Calculated properties

Calculations on gaseous GeCl3(SMe)⁺ (doublet, cation of: trichloro(methanethiolato)germane) with ωB97X-D3(BJ) yield a maximum Cl-Ge-S angle of 104 degrees.